BiAsSe3 in R3m, rhombohedral was studied in vdW-DF-C09, where its VRH shear modulus G equals 27.13 GPa, its E_Hill equals 67.23 GPa, its C11 equals 97.69 GPa, its C12 equals 26.73 GPa and its C13 equals 27.70 GPa.
Zn2Sc6CS in C2/m, monoclinic was studied in PET-MAD-S 1.6 (machine-learned potential), where its VRH shear modulus G equals 42.26 GPa, its E_Hill equals 106.4 GPa, its maximum phonon frequency at Γ (simulation cell) equals 501.7 cm-1, its Sc3ZnC–Sc3ZnS mixing energy (Cmcm endmembers as reference) equals 0.047 meV atom⁻¹, its ν (Hill average) equals 0.259 and its aggregate compressional wave velocity VP equals 5.809 km s⁻¹.